First-principles data

r2SCAN meta-GGA predicts that substitutional gallium on the zinc site in ZnCuY2As2O2 (P-4m2, No. 115) (site fraction 1/4) has a density of states within about 0.4 eV of the Fermi level of 0.176 states/eV per atom.

HSE06 hybrid DFT gives ZnCaSbH (R3m, No. 160) a theoretical band gap of 0.86 eV.